compound & symmetry & case & theory & remark & formation enthalpy [eV atom⁻¹] & experiment \\
\hline
ZnYMg & P$\bar{6}$2m & - & hybrid DFT (HSE06) & doubtful: it includes the strain energy of another functional's geometry & -0.31 & - \\
LuH3 & P-3c1 & - & DFT (PBEsol) & - & -0.66 & - \\
LiRbCsSb & P2$_1$/m & - & DFT (PBEsol) & - & -0.47 & - \\
Ga$_2$In$_5$P$_6$As & Cm & - & DFT (PBEsol) & - & -0.24 & - \\
Ag$_3$PO$_3$ & R3c & - & DFT (r2SCAN) & - & -0.98 & - \\
AlTa$_3$ & Cmcm & - & hybrid DFT (HSE06) & doubtful: it includes the strain energy of another functional's geometry & -0.23 & AlTa3 (phase not stated): formation enthalpy -37.2 kJ/mol (298 K, Knudsen effusion mass spectrometry) \\
Heusler InAu$_2$Y & Fm$\bar{3}$m & - & hybrid DFT (HSE06) & doubtful: it includes the strain energy of another functional's geometry & -0.77 & - \\
Ag2CdP2S6 & C2/c & sheet, 1 layer & r²SCAN+D4 & doubtful: it includes the strain energy of another functional's geometry & -0.40 & - \\
Mn$_4$GeS$_8$ & F$\bar{4}$3m & - & DFT (PBEsol) & - & -0.63 & - \\
Cu$_5$Zn$_7$Ca$_2$Ge$_4$ & Fmm2 & - & N12 & doubtful: it includes the strain energy of another functional's geometry & -0.19 & - \\
RhIr$_2$Sc$_4$ & R$\bar{3}$m & - & DFT (PBEsol) & - & -0.89 & - \\
LaRh2O6 & P-31m & - & hybrid DFT (HSE06) & doubtful: it includes the strain energy of another functional's geometry & -1.51 & - \\
Al$_2$AgNi$_3$Ti$_6$ & I4mm & - & r²SCAN+rVV10 & - & -0.26 & - \\
Pd$_3$NiZrHf$_2$As$_4$ & Cm & - & r²SCAN+rVV10 & - & -0.76 & - \\
CuC3NH4I & P-1 & - & r²SCAN+D4+SOC & doubtful: it includes the strain energy of another functional's geometry & -0.17 & - \\
Pt$_3$TeS$_4$Se & R3 & sheet, 1 layer & vdW-DF-cx & doubtful: it includes the strain energy of another functional's geometry & -0.27 & - \\
ZrNiGe & P63mc & - & SevenNet-0 (machine-learned potential) & - & -0.78 & - \\
SnAu$_2$ & I4/mmm & - & hybrid DFT (HSE06) & doubtful: it includes the strain energy of another functional's geometry & -0.07 & - \\
NbMoCo2Si2 & Pmn21 & - & r²SCAN+rVV10 & - & -0.58 & - \\
Pd$_3$PtMg$_2$ & Cmmm & - & optPBE-vdW & doubtful: it includes the strain energy of another functional's geometry & -0.60 & - \\
Zn$_4$Ca$_3$ & Immm & - & PET-MAD-S 1.6 (machine-learned potential) & - & -0.27 & - \\
Co$_4$NbTi$_5$ & P4/mmm & - & optB88-vdW & doubtful: it includes the strain energy of another functional's geometry & -0.34 & - \\
Pt$_3$Fe$_2$V & P4/mmm & - & DFT (r2SCAN) & - & -0.43 & - \\
W$_2$NbS$_4$Te$_2$ & Cm & sheet, 1 layer & BEEF-vdW & doubtful: it includes the strain energy of another functional's geometry & -0.59 & - \\